HSE06-D3(BJ)//r²SCAN+rVV10 with a ωB97M-V cluster correction predicts that the etch step (*O)SiF3 + ClF3(g) → *OClF2 + SiF4(g) (ClF3 breaking the last Si-O back bond; once the site has reacted with 2 HF) on α-cristobalite SiO2(101) with 4.9 single silanols per nm² (1.63 nm² cell) (remark: not checked against measurements; a better way to the gas may need less) has a desorption energy of the gas-phase product of 0.26 eV.